Computed values

crystal; symmetry; system; functional; remark; result
tetragonal ZrTi₂N₃; I4/mmm, no. 139; -; DFT (PBEsol); -; formation energy -1.90 eV per atom
ε-Cu₃Sn; Pmmn, no. 59; (100) surface plane, 8.5 Å film; r2SCAN meta-GGA; doubtful: it includes the strain energy of another functional's geometry; surface energy 0.95 J/m²
rhombohedral PbSnSSe; R3m, no. 160; -; PET-OMAD-S (machine-learned potential); -; volume 26.0 Å³ per atom
orthorhombic In₂GaP₃; Imm2, no. 44; (100) surface plane, 8.1 Å film; RPBE; -; ionization potential 5.21 eV
CaAl2Si2-type BaCd2As2; P-3m1; (10-11) surface, 13.9 Å film; DFT-LDA; doubtful: it includes the strain energy of another functional's geometry; surface energy 0.83 J/m²
tetragonal WGeSi; P4/mmm, no. 123; -; DFT (PBE); -; density of states within about 0.4 eV of the Fermi level 0.201 states/eV per atom
Cu4InGa3O8; P2/m; neutral Cu vacancy (site 1 of 2), 32-atom cell; r2SCAN meta-GGA; doubtful; net spin moment of the cell 1 μB
YRu3B2; Cmmm; under -1.6% of biaxial strain in the (10-10) plane; DFT-LDA; -; "lattice constant a 5.332 Å; lattice constant b 9.528 Å; lattice constant c 2.925 Å"